Calculated properties

[r²SCAN] AgAl3Au2O6 (Cmcm): volume = 11.1 Å³/atom
[r²SCAN] K2V2O5 (Pbam): volume = 15.3 Å³/atom
[r2SCAN+rVV10] Si5C5H2 (P-3m1): volume = 10.2 Å³/atom
[r2SCAN+U+rVV10] Co5O14Si2Ta2 (P-1): volume = 11.8 Å³/atom
[r2SCAN+U] Fe2O5Y (Pmmn): volume = 12.3 Å³/atom
[HSE06] Ag3AsO6Sr2 (C2/m): volume = 16.1 Å³/atom
[r²SCAN] BaBeTe2 (I-42d): volume = 31.5 Å³/atom
[r2SCAN+rVV10] InHf2ZrS6 (R-3): volume = 25.9 Å³/atom